Calculated properties

Compound & Space group & Functional & Mean imaginary part of the interband dielectric function from 800 to 2500 nm \\
\hline
CsHgBr3 & Pm-3m & r²SCAN+rVV10 & 0.71 \\